First-principles data

revM06 gives chromium disilicide in Fddd ((001) biaxial strain, ε_∥ = +3%, ε_⊥ = 0) a calculated min. direct gap of 2.396 eV, an E_strained − E_unstrained of 29.10 meV/atom and a mean in-plane normal stress in the tension-positive convention of 12.94 GPa. As measured, unstrained CrSi2 (P6222) has a smallest direct gap of 0.67 eV (optical absorption).
HISS predicts that Co5Ge (cobalt germanide) in Amm2 (remark: doubtful: the cell isn't fully relaxed) has a calculated E_g of 0.00 eV.
r2SCAN+rVV10 predicts that Sb4Si3GeS4 in I-42m has a volumetric mass density of 5.133 g/cm3, an average nearest-neighbor distance of 2.665 angstrom, a cell length a of 5.164 angstrom, a unit-cell parameter c of 18.73 angstrom and a Sb-site bond length averaged over the 9 nearest neighbours of 2.988 angstrom.
MACE-MPA-0 (machine-learned potential) gives YAlCO in R-3m (remark: without LO-TO splitting) a highest-frequency Γ mode without LO–TO splitting of 653 1/cm.
SevenNet-l3i5 (machine-learned potential) predicts that Ga5N4 (gallium nitride) in R-3m (remark: doubtful: it includes the strain energy of another functional's geometry) has a formation enthalpy of 0.06 eV/atom.
GGA-PBEsol predicts that intermetallic CaAgZnAl2 in Imm2 has a formation enthalpy of -0.24 eV/atom.
BLYP gives Mg4S3O5 in R3 a mixing energy relative to MgO2 and MgS2 in the Pa-3 structure of 35.95 meV/atom.
SevenNet-l3i5+D3(BJ) (machine-learned potential) predicts that Ba4PBiO in I4mm (remark: without LO-TO splitting) has a highest-frequency Γ mode without LO–TO splitting of 258 1/cm.
HSE predicts that PbZn3S4 (lead zinc sulfide) in P-43m (remark: without LO-TO splitting) has a highest-frequency Γ mode without LO–TO splitting of 302 1/cm.
PET-MAD-S 1.6 (machine-learned potential) predicts that Ir4Sn7Pb in P-43m has a modulus of rigidity (Hill average) of 33.40 GPa, an isotropic Young's modulus in the Voigt–Reuss–Hill (VRH) scheme of 90.59 GPa, a Γ-point frequency of the computational cell's topmost phonon branch of 174.9 1/cm, a mixing energy relative to IrSn2 and IrPb2 in the Fm-3m structure of 8.088 meV/atom, a Poisson's ratio (Hill) of 0.356 and a longitudinal sound speed in the polycrystalline material of 3.619 km s⁻¹.
r²SCAN predicts that GaAl2N3 (gallium aluminum nitride) in P-3m1 (+1.2% [0001]/[1-100] shear strain) has an E_strained − E_unstrained of 0.690 meV/atom and a shear stress σ_s of 2.106 GPa.
HISS+SOC gives Tl2SnHg2Te4 (thallium tin mercury telluride) in C2/m a V/N of 33.3 A^3/atom.
rVV10 predicts that CuAu-ordered copper aluminum selenide (-0.8% [110] uniaxial strain) has an E_strained − E_unstrained of 0.100 meV/atom and a longitudinal stress in uniaxial tension (+) or compression (−) of -0.184 GPa.
r2SCAN+D3(BJ) gives skippenite (Bi2Se2Te) a lowest zone-centre optic mode frequency (negative when imaginary) of 42.27 1/cm, an orientation-averaged phonon thermal conductivity at 300 K of 1.683 W m⁻¹ K⁻¹, an in-plane (⊥ c) lattice thermal conductivity at 300 K of 2.117 W m⁻¹ K⁻¹, a κ_L along the c axis at 300 K of 0.815 W m⁻¹ K⁻¹ and an orientation-averaged phonon thermal conductivity at 300 K for isotopically pure material of 1.689 W m⁻¹ K⁻¹. Measurements on it find a thermal conductivity of 1.45 W/(m K) (n-type) and a thermal conductivity of 1.45 W/(m K) (total, n-type).
r²SCAN gives intermetallic LaScMo10 in I4/mmm a N(E) within ~0.4 eV of E_F of 0.715 states/eV per atom, a Γ-point frequency of the computational cell's topmost phonon branch of 260.3 1/cm and a mixing energy relative to ScMo5 and LaMo5 in the P4/mmm structure of 12.13 meV/atom.
rSCAN predicts that TaVWSi6 (tantalum vanadium tungsten silicide) in Fmm2 has a V/N of 13.6 A^3/atom.
optB88-vdW gives HfTiAl2 in P4/mmm a V/N of 17.5 A^3/atom.
PET-OMat-S+D3(BJ) (machine-learned potential) gives Bi4SOSe2Cl4 in Cm (remark: doubtful: it relaxed to a cell whose proportions differ from the given one's by over 8%) a V/N of 27.1 A^3/atom.
r²SCAN predicts that La4Se3O4 in Amm2 (ε_biax = -1.6% in the (010) plane) (remark: without LO-TO splitting) has a highest-frequency Γ mode without LO–TO splitting of 486 1/cm.
r2SCAN+rVV10+SOC predicts that Rb2ZrClI5 in I4mm has a formation enthalpy of -1.76 eV/atom.
r²SCAN gives intermetallic MgTi2Pd3 in P4/mmm a formation enthalpy of -0.59 eV/atom.
GGA-PBEsol gives full-Heusler MnFe2Si a net spin moment of 0.75 μB per atom. In the lab, MnFe2Si (Fm-3m) shows a saturation moment per atom of 0.44 μB (L2_1).
GGA-PBEsol gives Ga3B2Bi5 in I-4m2 a C33 of 79.43 GPa, a C44 of 31.83 GPa, a Poisson's ratio (Hill) of 0.295, a longitudinal sound speed in the polycrystalline material of 3.303 km s⁻¹, a polycrystalline shear wave velocity of 1.780 km s⁻¹ and a θ_D^el of 197.4 K.
r²SCAN predicts that monoclinic Cu2GeS3 in Cc (remark: without LO-TO splitting) has a highest-frequency Γ mode without LO–TO splitting of 398 1/cm.
r²SCAN gives Ca2PtAu3 in R-3m (on the lattice of Ca2PtNi3) an average nearest-neighbor distance of 2.692 angstrom and an Au-site bond length averaged over the 6 nearest neighbours of 2.556 angstrom.
r2SCAN+D3(BJ) predicts that RbCaCO3F in P-6m2 (remark: without LO-TO splitting) has a highest-frequency Γ mode without LO–TO splitting of 1481 1/cm.
GGA-PBEsol gives Sr2Sc2InGa in Imma a longitudinal sound speed in the polycrystalline material of 3.858 km s⁻¹, a polycrystalline shear wave velocity of 2.127 km s⁻¹ and a θ_D^el of 228.4 K.
r²SCAN gives SrZnF5 (strontium zinc fluoride) in C2/c a θ_D^el of 302.9 K.
SevenNet-0 (machine-learned potential) predicts that InGa4P3As2 in R3m (external pressure of 1.5 GPa) has a lowest zone-centre optic mode frequency (negative when imaginary) of 39.50 1/cm.
r²SCAN gives LaAuO2 (lanthanum gold oxide) in R-3m a volumetric mass density of 7.874 g/cm3, an average nearest-neighbor distance of 2.112 angstrom, a cell length a of 3.882 angstrom, a unit-cell parameter c of 17.83 angstrom and an Au-site bond length averaged over the 2 nearest neighbours of 2.001 angstrom.
GW (G₀W₀@PBE) gives RbBaSrO6I in R3 a calculated E_g of 4.42 eV.
rigid-ion Morse (force field) gives B1 magnesium monoxide (ε_biax = +3.6% in the (110) plane) an E_strained − E_unstrained of 24.50 meV/atom and a mean in-plane normal stress in the tension-positive convention of 10.90 GPa.